First-principles data

SOGGA11 run on monoclinic As2Te3, beryllium-for-arsenic substitution (6-fold site), 1 out of 12 (remark: doubtful: it includes the strain energy of another functional's geometry) finished: substitution energy = 0.05 eV
r2SCAN run on Ti4AuZn (space group P4/mmm), Nb substituting for Ti (next to 8 Ti and 4 Zn), 1 in 16 finished: substitution energy = 0.44 eV
PBEsol run on YB6 (space group Pm-3m), Bi substituting for Y, 1 in 8 finished: substitution energy = 6.03 eV
r2SCAN+D3(BJ) run on IrRh2Ti3 (space group P4/mmm), vanadium-for-titanium substitution (next to 8 Rh and 4 Ti), 1 out of 12 finished: substitution energy = 0.86 eV